According to a mean-field microkinetic model on r2SCAN+rVV10//rev-vdW-DF2 (worse than guessing on published processes), an AB-type thermal ALD process (A = RhCl3, B = Si2H6) for RhSi on Si-terminated RhSi(011) in the MnP structure (lattice constants b < a < c) (doses: 10 Pa for 2 s then 100 Pa for 10 s, with 5 s purges) (remark: this model missed its lab check; growth from the precursor alone may be false; some by-products' volatility is assumed; saturation is unsure, as dense layers rebuild the surface; a dose's limit may be the assumed depth at some temperatures) has a bottom of the ALD process temperature window, scan of 50–400 °C of 125 °C and a high-temperature end of the ALD window for a scan from 50 to 400 °C of 250 °C. At the a mean-field microkinetic model on r2SCAN+rVV10//rev-vdW-DF2 (worse than guessing on published processes) level, ABC-type thermal ALD of Ir on Ir(111) (A = Ir(MeCp)(chd), B = NH$_3$, C = H$_2$) (doses: 10 Pa for 2 s then 100 Pa for 10 s then 100 Pa for 10 s, with 5 s purges, chd: 1,3-cyclohexadiene) (remark: this model missed its lab check; the model has no sink for the precursor's carbon, so any that stays limits growth) shows a bottom of the ALD process temperature window, scan of 50–400 °C of 325 °C. At the a mean-field microkinetic model on optB88-vdW//rev-vdW-DF2 (worse than guessing on published processes) level, thermal ALD of Ru on Ru(0001) using Ru(tmm)(CO)$_3$ and H$_2$O (doses: 10 Pa for 2 s then 100 Pa for 10 s, with 5 s purges, tmm: trimethylenemethane) (remark: this model missed its lab check; the model has no sink for the precursor's carbon, so any that stays limits growth) shows a bottom of the ALD process temperature window, scan of 50–400 °C of 300 °C. At the a mean-field microkinetic model on optB88-vdW//rev-vdW-DF2 (worse than guessing on published processes) level, thermal ALD of Rh on Rh(111) from RhH(CO)4, then H2O2 (doses: 10 Pa for 2 s then 100 Pa for 10 s, with 5 s purges) (remark: this model missed its lab check; the model has no sink for the precursor's carbon, so any that stays limits growth) shows a bottom of the ALD process temperature window, scan of 50–400 °C of 50 °C. At the a mean-field microkinetic model on rev-vdW-DF2 (worse than guessing on published processes) level, thermal ALD of Mo on Mo(110) using Mo(CH$_2$CHCHCH$_2$)$_3$ and HCOOH (doses: 10 Pa for 2 s then 100 Pa for 10 s, with 5 s purges) (remark: this model missed its lab check; the precursor already loosens a ligand as it lands; the model has no sink for the precursor's carbon, so any that stays limits growth; saturation is unsure, as dense layers rebuild the surface; rests on which adsorbates are assumed to crowd each other; the precursor may go on decomposing, so the real window may end far lower; the film may be impure; near this end, deposition starts late, within 200 more cycles) shows a bottom of the ALD process temperature window, scan of 50–400 °C of 400 °C. At the a mean-field microkinetic model on rev-vdW-DF2 (worse than guessing on published processes) level, thermal ALD of MoSi2 on Si-terminated hexagonal MoSi2(10-11) from MoF6, then SiH3Cl (doses: 10 Pa for 2 s then 100 Pa for 10 s, with 5 s purges) (remark: this model missed its lab check; some by-products' volatility is assumed; saturation is unsure, as dense layers rebuild the surface; a dose's limit may be the assumed depth at some temperatures) shows a bottom of the ALD process temperature window, scan of 50–400 °C of 300 °C and a high-temperature end of the ALD window for a scan from 50 to 400 °C of 400 °C. At the a mean-field microkinetic model on rev-vdW-DF2 (worse than guessing on published processes) level, thermal atomic layer deposition of TiSi$_2$ from TiF$_4$ and then Si$_3$H$_8$ on the silicon-terminated C54-TiSi$_2$(111) surface (doses: 10 Pa for 2 s then 100 Pa for 10 s, with 5 s purges) (remark: this model missed its lab check; some by-products' volatility is assumed; saturation is unsure, as dense layers rebuild the surface; rests on which adsorbates are assumed to crowd each other; a dose's limit may be the assumed depth at some temperatures) shows a bottom of the ALD process temperature window, scan of 50–400 °C of 275 °C and a high-temperature end of the ALD window for a scan from 50 to 400 °C of 400 °C. At the a mean-field microkinetic model on rev-vdW-DF2 (worse than guessing on published processes) level, thermal ALD of IrSi on Si-terminated IrSi(011) (axes b < a < c) from IrCl(CO)3, then SiHCl3, then H2 (doses: 10 Pa for 2 s then 100 Pa for 10 s then 100 Pa for 10 s, with 5 s purges) (remark: this model missed its lab check; growth from the precursor alone may be false; the model has no sink for the precursor's carbon, so any that stays limits growth; some by-products' volatility is assumed; rests on which adsorbates are assumed to crowd each other; a dose's limit may be the assumed depth at some temperatures) shows a bottom of the ALD process temperature window, scan of 50–400 °C of 225 °C.